RPBE//r²SCAN+rVV10 gives the reaction Al(NH3)* + 3 F* → Al vacancy + AlF3(NH3)(g) at a top Al atom (originally bonded to 3 F and 3 O) on fluorinated α-Al2O3 (0001) surface with an F coverage of 10.2 nm⁻² (reconstructed surface, 1.37 nm² cell) (remark: not checked against measurements; a state may be metastable; the starting site has a lower form; the surface has many rebuilt forms, and lower ones may exist) an etch product desorption energy of 2.95 eV.